Computed values

5-atom Nb cluster on bare distorted cubic TaN(100), most stable configuration found, no reaction with the surface; r²SCAN+rVV10 (remark: this method missed its lab check; rests on an intact structure that is metastable against reacting with the surface; the slab's magnetism may be an artefact; a soft, vacancy-free slab, unlike the real crystal); binding energy per atom relative to isolated adatoms (positive = bound): 1.52 eV; E_(N−1) + E1 − EN (adsorbed clusters and isolated adatom): 1.49 eV; energy per atom above the bulk-metal reference: 1.13 eV; Eb/n relative to isolated gas-phase atoms (positive = bound): 5.63 eV; E_3 + E_2 − EN (adsorbed clusters, N the total number of atoms): 2.51 eV
supported Co5 cluster on SiO2(101) in the α-cristobalite phase (NH2 density 4.9 nm⁻²), most stable configuration found, no reaction with the surface; DFT-PBEsol (remark: the same calculation in r2SCAN+rVV10 missed its lab check; may include a change of the surface itself; the surface is metastable, as it has a lower form); binding energy per atom relative to isolated adatoms (positive = bound): 0.98 eV; energy per atom above the bulk-metal reference: 2.53 eV; Eb/n relative to isolated gas-phase atoms (positive = bound): 3.29 eV